Simulation summary

According to PBEsol, substitutional Si on the Al site (SiAl) (site 1 of 5) in Al5Ga3As4Sb4 (P1) (1 in 10) has an a-axis length of 4.201 Å, a unit cell dimension b of 9.341 Å, a lattice parameter c of 11.05 Å, an average distance from the impurity site to the 4 nearest atoms of 2.536 Å and a relative change in mean atomic volume of -0.157 %. At the PBEsol level, the (11-20) surface of Zr2PtPdGa2 (P-6m2) (6.7 Å film) shows a surface energy of 2.0 J/m2. According to PBEsol, Ti substituting for Hf in HfRuGa5 (P4/mmm) (1 in 4) has an average DOS within approximately ±0.4 eV of the Fermi level of 0.389 states/eV per atom. According to PBEsol+D3(BJ), a sheet of HgNO3I (Pnma) (2 layers) has an ionization potential of 6.4 eV. At the HSE06 level, a neutral O vacancy defect (VO) (site 2 of 4) in Sn2CaBaO6 (Pmn21) (40-atom cell) shows a largest host-atom relaxation distance of 0.157 Å. According to r2SCAN+D3(BJ)-ATM, a neutral Se vacancy defect (VSe) (site 2 of 10) in MoNb2Ta2Se10 (R3m) (45-atom cell, from the pure elements) (remark: doubtful: it includes the strain energy of another functional's geometry) has a formation enthalpy of 2.5 eV. At the PBEsol+DMFT level, PtWCr2 (Ama2) shows a highest long-lived on-site d-electron moment in the paramagnetic (PM) phase of 0.726 Bohr magnetons, a largest instantaneous d-electron local moment of 2.166 Bohr magnetons and a mass enhancement m*/m of 1.596. According to r2SCAN+SOC, a neutral Pt vacancy (5-fold site) in Ca2ZrPt3Ge4 (P-4m2) (30-atom cell, from the pure elements) has a formation enthalpy of 1.9 eV. According to HISS, a (100)-oriented Cu2Ac2O5 surface (C2/m) (12.7 Å film) has a WF of 4.2 eV. According to HISS, the (11-20) surface of CaNiSi2 (P63/mmc) (9.6 Å film) has a WF of 4.1 eV. According to HSE06, the (100) surface of Th2NBiO (I-4m2) (4.1 Å film) has a computed bandgap of 0.6 eV. At the rVV10 level, Sc substituting for Sr in SrH4N2 (Fddd) (1 in 4) (remark: doubtful) shows a cell spin magnetic moment of 0.001 Bohr magnetons and a highest spin magnetic moment among all atomic sites of 0.000 Bohr magnetons. According to TM, UIrGa5 (P4/mmm) has an average DOS within approximately ±0.4 eV of the Fermi level of 0.750 states/eV per atom. At the WC level, a (100)-oriented In3MgSr surface (I-4m2) (4.7 Å film) shows a surface energy of 0.8 J/m2. According to N12, Fe3Ni5 (R3m) (remark: doubtful: it includes the strain energy of another functional's geometry) has an E_form of 0.0 eV/atom. At the r2SCAN level, a neutral Zr vacancy in ZrTiAu6 (C2/m) (32-atom cell, from the pure elements) shows a formation enthalpy of 2.7 eV. According to HISS, a (11-20)-oriented Zn2Hg2CdSe5 surface (R3m) (4.2 Å film) has a computed bandgap of 2.8 eV. At the vdW-DF3-opt1 level, a freestanding sheet of VSe2H (R3m) (3 layers) shows a cleaving energy of 0.3 J/m2. According to PBEsol, PtRhMo (I4mm) has a cell volume per atom of 14 A^3/atom. According to r2SCAN, a neutral Mg vacancy defect (VMg) in Zr3MgO (Pm-3m) (35-atom cell, from the pure elements) has a formation enthalpy of 2.6 eV. At the r2SCAN level, a neutral interstitial H atom (H_i) in Ga2AuPt (P-3m1) (36-atom cell) shows a largest host-atom relaxation distance of 0.269 Å. According to vdW-DF-cx, VS (Pnma) (remark: doubtful: it includes the strain energy of another functional's geometry) has an E_form of -1.1 eV/atom. Measurements on VS (B8, P63/mmc) find a formation enthalpy of -188 kJ/mol (298 K). At the r2SCAN level, CuZnAs (P63mc) shows an a-axis length of 4.145 Å, a lattice parameter c of 7.151 Å, a ρ of 6.364 g cm⁻³, a nearest-neighbor distance averaged over all atoms of 2.417 Å and a shortest interatomic distance d_min of 2.411 Å. According to r2SCAN, a neutral C vacancy (next to 2 Ta and 4 Zr) in ZrTa2C3 (I4/mmm) (30-atom cell, from the pure elements) has a formation enthalpy of 0.8 eV.